[hybrid DFT (HSE06)] TiVRu2N2 [Imm2, no. 44]: volume = 11 Å³ per atom
[r2SCAN+D3(BJ)-ATM] Bi2InS4Cl [C2/m, no. 12]: mean electronic relative permittivity = 8.343, long-wavelength refractive index (mean over directions) = 2.889
[PET-OMAD-S (machine-learned potential)] Zr4CN [I-4m2]: lowest optical phonon at the zone centre (negative if imaginary) = 171.9 cm⁻¹
[DFT-LDA] Sc6Sb2PS3 [C2/m, no. 12]: density of states within about 0.4 eV of the Fermi level = 0.406 states/eV per atom